DFT results

diamond cubic Si (Fd-3m), In on Si's site next to interstitial C, charge 0, spin 1/2, about Cs symmetry, nucleus: Si with 1 C at 1.83 Å, 3 Si at 2.33 to 2.48 Å and 1 In at 2.74 Å, 1.83 Å from the atom with the most spin
functional: DD-PBE0 on HSE06 geometries
remark: sensitive to the k-mesh; rough, as it's sensitive to the k-mesh; the isotropic part lacks core polarization
A$_{iso}$(²⁹Si): 30.3 MHz
anisotropic ²⁹Si hyperfine constant b (A∥ = a + 2b): -0.80 MHz

Mo guest atoms at the symmetric (20$\bar{2}$1)[1$\bar{2}$10] tilt boundary of hcp Ru, with 1.39 solute atoms per square nanometre
functional: r²SCAN
remark: this method missed its lab check
segregation energy at the most stable site, relative to the most stable site in bulk Ru (negative = bound): -0.21 eV

electron-induced fragmentation of gas-phase SbBr into Br⁺, a neutral antimony atom and 2 outgoing electrons
functional: r2SCAN-D4//ωB97X-D3(BJ)
remark: not checked against measurements
thermodynamic threshold (T = 0 K): 14.57 eV

gas-phase dissociative ionization e⁻ + BuPO3H2 → CH3CH2CH2CH2PO2OH⁺ (rearranged) + H + 2 e⁻, parent molecule: butylphosphonic acid
functional: B2GP-PLYP-D3(BJ)//ωB97X-D3(BJ)
remark: not checked against measurements
thermodynamic threshold (T = 0 K): 12.11 eV

Rh(111): cyclo[CCHCH$_{2}$CHCHCHCH$_{2}$CH]* → cyclo[CCCH$_{2}$CHCHCHCH$_{2}$CH]* + H*
functional: harmonic transition-state theory on r2SCAN+rVV10//rev-vdW-DF2
remark: the same calculation in rev-vdW-DF2 missed its lab check on barriers; the slab's lower magnetic state isn't used
log10(k$_{f}$/s⁻¹) at 200 °C: 9.3
log10(k$_{f}$/s⁻¹) at 300 °C: 10.0
log10(k$_{f}$/s⁻¹) at 400 °C: 10.4
log10 of the reverse rate constant in s⁻¹ at 300 °C, per site at unit coverages: 7.7

perovskite SrTiO3 with 1 Bi for Sr and 1 Li for Sr in 4 formula units, lowest arrangement found, stress-free, space group Pm, pseudocubic axes a ≤ b ≤ c
functional: DFT-LDA
remark: not checked against measurements; omits the quantum motion that keeps real SrTiO3 non-polar; includes local shifts around the defects
average a-axis polar displacement of titanium atoms: 0.000 angstrom
average polar displacement of Ti along b: 0.085 angstrom
average Ti polar off-centering along c: 0.162 angstrom

second transition state in the aqueous cleavage of the Si-O bond of Si(OH)2-O in the ring Si(OH)2O(SiH2O)3 (a cluster model of SiO2) by F⁻, 3 further explicit waters, etchant at 1 mol/L, associative path; at this point: Si-O breaks
functional: ωB97M-V/SMD//B3LYP-D4
bond order (Wiberg) of the Si–O linkage to the departing fragment: 0.21
charge of the central Si in Knizia's intrinsic atomic orbital scheme: 1.94 e
IAO charge on the leaving O: -1.03 e

gas-phase reaction TiCl3(SMe) → TiCl3 + SMe
functional: a collision-limit estimate on r2SCAN-D4//PBE0-D3(BJ)
remark: not checked against measurements
log10 k$_{∞}$ (s⁻¹), upper bound, 200 °C: -13.6
log10 k$_{∞}$ (s⁻¹), upper bound, 300 °C: -8.2
log10 k$_{∞}$ (s⁻¹), upper bound, 400 °C: -4.4

TaN(001)/amorphous Al$_{2}$O$_{3}$/TaN(001) with an excess of 4.8 O atoms nm⁻², Al atom (bonded to 4 O at 1.85 to 1.99 Å; 1.6 Å from the defect's centre; 3.1 Å into the amorphous Al2O3 from the electrode's outer plane) at an O vacancy (2.0 Å into the amorphous Al2O3 from the electrode's outer plane) in a stack
functional: r2SCAN ΔSCF
remark: atoms' shifts narrowly missed their lab check; one small model of the interface; the stack has a lower, rebuilt form; a lower structure may be missing; the oxide's binding energies are probably too high
Al 2p core-level binding energy referenced to E$_{F}$ and calibrated against one experimental peak: 73.97 eV

gas-phase dissociative ionization e⁻ + Mg(NEtMe)(OH) → Mg(OH) + NEtMe⁺ (rearranged) + 2 e⁻
functional: PBE0-D3(BJ)//ωB97X-D3(BJ)
remark: not checked against measurements
thermodynamic threshold (T = 0 K): 7.99 eV

the aqueous cleavage of the Ge-Si bond of Ge(SiH3)(OH)2-SiH3 (a cluster model of SiGe) by water (helped by H3PO4), 3 further explicit waters, etchant at 1 mol/L, direct path with no adduct
functional: ωB97M-V/C-PCM//B3LYP-D4
remark: this method missed its lab check; the change with temperature is unreliable; a lower path may exist; ωB97M-V's barriers for Ge and SiGe are far above those from measured etch rates
log₁₀(k$_{TST}$/s⁻¹) per bond (80 °C, [etchant] = 1 M): -17.6
log₁₀(k$_{TST}$/s⁻¹) per bond (160 °C, [etchant] = 1 M): -14.1

amorphous In-Ga mixed oxide with a molar In-to-Ga ratio of 3:1, 13 O atoms (those within 4 Å of the defect) at interstitial H (charge -1; as H on metal; nearest metals In at 1.8 Å, In at 2.0 Å, Ga at 3.3 Å, Ga at 3.4 Å and Ga at 3.5 Å)
functional: r²SCAN
remark: not checked against measurements; a learned potential made the glass; usually not the lowest form at this charge; includes a lasting rearrangement of the glass; without the cell's charged background, about 0.2 eV higher per unit of positive charge
average initial-state O 1s core-level binding energy shift relative to the same atoms in the defect-free structure: -0.09 eV